First-principles data

Compound, Symmetry, Method, Mean atomic volume [A^3/atom]
GaBP2, P-6m2, DFT (LDA), 19